Task: estimate the r²SCAN result for ZnSrSbAs (Pnma).
Answer: net magnetization 0.0 μB/atom

Q: What does r2SCAN+rVV10 give for Eu2PO3N (P-3m1)?
A: The net magnetization is 2.0 μB/atom.

Task: estimate the r²SCAN result for RbMo3S3 (rubidium molybdenum sulfide) (P63/m).
Answer: atomic volume 23 Å³/atom

Task: estimate the HSE result for Ba2BiInTe5 (Cmc21).
Answer: calculated direct gap Eg^dir 1.49 eV